Computed values

compound, symmetry, case, method, remark, surface energy [J/m²]
Fe(C4H8O2)Cl2·2H2O, #14, (011) slab, r2SCAN+rVV10, -, 0.20
NaBiTi2O6, R3, (10-11) surface, r2SCAN, -, 1.06
SrAg3Sb2, #164, (01-13) slab, r2SCAN, -, 0.51
CsCl-type TiBe, -, (111) slab, r2SCAN, -, 2.74
LiSc4O5, #87, (100) slab, r2SCAN, -, 1.49
Au3PSe4, #31, (001) slab, r2SCAN, perhaps lowered by a distortion, 0.05
magnesium zirconate, #148, (0001) slab, r2SCAN, -, 1.06
crystalline pyrazine (C4H4N2), -, (111) slab, r2SCAN+rVV10, -, 0.15
WMo3, #225, (210) slab, r2SCAN, -, 3.51
Mn3Fe, Pmmm, (011) surface, r2SCAN, -, 2.17
ScNi4Si, #65, "(130) slab, spin polarization neglected", r2SCAN, -, 2.21
YZr4O9, #1, (120) slab, r2SCAN, may be polar, 1.02
orthorhombic yttrium orthoferrite, #62, (100) slab, r2SCAN+U, -, 1.36
MnPt, P4/mmm, (101) surface, r2SCAN, -, 1.76
skutterudite Co2Sn3Se3, -, "(10-11) slab, spin polarization neglected", r2SCAN, may be polar, 0.84
Ba3Ti3O6(BO3)2, #189, (10-10) slab, r2SCAN, -, 1.00